Calculated properties

r2SCAN + spin-orbit coupling run on Cd2ZnTe3 (space group Cc), holes finished: thermoelectric power at 300 K and a carrier density of 1e+18 cm⁻³ = 465 μV/K, thermoelectric power at 300 K and a carrier density of 1e+19 cm⁻³ = 271 μV/K, thermoelectric power at 300 K and a carrier density of 1e+20 cm⁻³ = 106 μV/K, thermoelectric power at 300 K and a carrier density of 1e+21 cm⁻³ = 32 μV/K
HSE06 + spin-orbit coupling run on K2S3 (space group Cmc21), electrons finished: thermoelectric power at 300 K and a carrier density of 1e+18 cm⁻³ = -488 μV/K, thermoelectric power at 300 K and a carrier density of 1e+19 cm⁻³ = -293 μV/K, thermoelectric power at 300 K and a carrier density of 1e+20 cm⁻³ = -122 μV/K, thermoelectric power at 300 K and a carrier density of 1e+21 cm⁻³ = -27 μV/K